Hf-site In near the a-HfO2/a-InGa3Zn2O8 interface, 1.8 Å from interface 1 in a-HfO2, coordinated by 6 O / DFT-HSE06 (remark: one site in one model; shallow levels aren't counted) / stable charge state at the a-InGa3Zn2O8 VBM 1 e / stable defect charge for the Fermi level at the bottom of the conduction band of amorphous InGa3Zn2O8 -1 e
an O vacancy with added S near the interface of amorphous Al2O3 on amorphous InGa3Zn2O8, 0.3 Å into the amorphous InGa3Zn2O8 from interface 1 / DFT-HSE06 (remark: one site in one model; shallow levels aren't counted; the passivant doesn't stay bonded at the defect; includes a wider rearrangement of the stack; a more oxidized form may be more stable; a charge that is stable in HSE06 wasn't tried in r2SCAN; its depth differs with its charge) / stable charge state at the a-InGa3Zn2O8 VBM 6 e